Computed values

hydroxylated α-cristobalite SiO2(101) (single silanols, 4.9 OH/nm²), band of the O-H stretch of weakly hydrogen-bonded OH bonded to Si (the higher in wavenumber of 2 such; one mode per cell) at the reacting site after the step O-SiMe3* + MoO2Cl2 → O-MoO2Cl* + SiMe3Cl (earlier: SiMe3(NMe2) binds at O-H and loses NMe2 as HNMe2), slab model with a cell area of 1.6 nm²; r²SCAN+rVV10 (remark: such values missed their lab check in r2SCAN+rVV10; the product may have lower forms); wave number (harmonic): 3776 cm^-1; harmonic band position after H → D exchange: 2751 cm^-1
3C-SiC (space group F-43m), F on C's site, charge +2, 1 unpaired electron, no free-carrier scattering, 1e20 defects/cm³; HSE06 (partly with r²SCAN force constants) + T-matrix and Boltzmann transport (remark: the same calculation in r2SCAN missed its lab check on dopants that give free carriers; the defect's scattering is probably a little low; leaves out scattering by the defect's spin or reorientation; may not be converged in the phonon mesh; from a small supercell, whose images affect the defect strongly; rough, as an atom is too loosely held to be harmonic); κL reduction at 300 K: 66 %; 1/κ_defective − 1/κ_pristine at 300 K: 3.6 m K/kW
monoclinic ZrO2 (space group P21/c), Au on Zr's site, net spin 1 μB at charge +2 and 0 μB at charge +1, in a metastable form at charge +1; HISS + one-dimensional multiphonon theory with HSE06 coupling (remark: the host also self-traps holes; such values missed their lab check badly, and real capture can be far faster); hole-capture cross section of the +1 charge state at 300 K, direct multiphonon process: 2e-18 cm²
amorphous ternary oxide containing gallium and zinc in a mole ratio of 1 to 2, O atom (of a hydroxyl; neighbours Zn at 1.87 Å (which has 4 O), Zn at 1.93 Å (4 O); H at 0.972 Å; 0.97 Å from the defect) at interstitial H (charge +1; as a hydroxyl; nearest metals Zn at 2.4 Å, Zn at 2.5 Å, Ga at 2.6 Å, Zn at 2.7 Å and Ga at 3.4 Å); LAK ΔSCF on r²SCAN geometries (remark: a learned potential made the glass; includes a lasting rearrangement of the glass; without the cell's charged background, about 0.2 eV higher per unit of positive charge); O 1s core-level binding energy shift relative to the O average in the defect-free film: 0.97 eV
monoclinic HfO2(-111) hydroxylated to 2.3 bridged and 2.3 terminal OH groups/nm², C atom (in C13H17Hf; bonded to H, 2 C and Hf; one of 8 alike) of the adsorbed product of the step O-H* + Hf(MeCp)2Me(OMe) → O-Hf(MeCp)2Me* + MeOH, adsorbed at a surface density of 0.76 × 10¹⁴ per cm²; HSE06 ΔSCF on r²SCAN+rVV10 geometries (remark: not checked against measurements; the product may have lower forms); core-level C 1s binding-energy shift (relative to C bonded to H, 2 C and Hf in gaseous Hf(MeCp)2Me(OMe), a mean over 4 such atoms): -0.25 eV
thermal atomic layer deposition of Ir on Ir(111) using Ir(CH2CHCH2)3 and 1,3-cyclohexadiene, doses: 10 Pa for 2 s then 100 Pa for 10 s, with 5 s purges, chd: 1,3-cyclohexadiene; a mean-field microkinetic model on rev-vdW-DF2 (worse than guessing on published processes) (remark: this model missed its lab check; the precursor already loosens a ligand as it lands; the model has no sink for the precursor's carbon, so any that stays limits growth; no growth of Ir; that may be false, as this functional puts deposition too far uphill); net growth per cycle (GPC) of Ir at 100 °C: 0.00 atoms/nm²
cleavage of CHNH2* into CNH2* and H* on Al/Cu-terminated η2-CuAl(001) (setting with b shortest and a longest); harmonic transition-state theory on rev-vdW-DF2 (remark: this method missed its lab check on barriers); log10(kf/s⁻¹) at 200 °C: -0.6; log10(kf/s⁻¹) at 300 °C: 2.0; log10(kf/s⁻¹) at 400 °C: 3.8; lg(k_rev/s⁻¹) at 300 °C, site-normalised, unit coverages: 8.9
anatase titanium(IV) oxide (space group I4_1/amd), cobalt incorporated on the titanium sublattice, overall spin moment 3 μB when the defect charge is +2, 2 μB when it is +1, metastable arrangement when it is +1; HISS (remark: the same atoms are lower as another defect; the spin is unsure; the carrier changes its orbital on the way; the host also self-traps holes; such barriers missed their lab check, and real ones can be far lower); hole capture barrier from Marcus theory (initial charge state +1): 0.03 eV
CCCHCO adsorbed on Rh(100); r²SCAN+rVV10//rev-vdW-DF2 (remark: the same calculation in rev-vdW-DF2 missed its lab check); energy of formation from CH4(g), H2O(g) and H2(g): 5.23 eV
gas-phase dissociative ionization e⁻ + SnCl2(NEtMe) → SnCl2⁺ + NEtMe + 2 e⁻; CCSD(T)//ωB97X-D3(BJ) (remark: not checked against measurements); thermochemical threshold at 0 K: 11.08 eV
monoclinic gallia, lithium incorporated on the gallium sublattice complexed with fluorine incorporated on the oxygen sublattice, charge 0, spin 1/2, on the Ga site with 4 O at a mean 1.84 Å and the O site with 3 Ga at a mean 1.91 Å, about C1 symmetry, nucleus: Li with 3 O at 1.82 to 1.95 Å and 1 F at 1.93 Å, part of the defect, 1.95 Å from the atom with the most spin; DD-PBE0 on HSE06 geometries; isotropic hyperfine constant a(⁷Li): -2.97 MHz; dipolar HFCC A_dip of ⁷Li (A∥ = A_iso + 2A_dip): 2.91 MHz; ⁷Li quadrupolar coupling constant CQ: 0.18 MHz; net unpaired spin inside the atomic Voronoi polyhedron: -0.003 electrons
sapphire (aluminium oxide), interstitial nitrogen atom, overall spin moment 1 μB when the defect charge is 0, 0 μB when it is -1, metastable arrangement when it is -1; r²SCAN (remark: this method missed its lab check); (0/-) acceptor level above the valence band: 3.19 eV; (0/-) acceptor level below the conduction band: 3.96 eV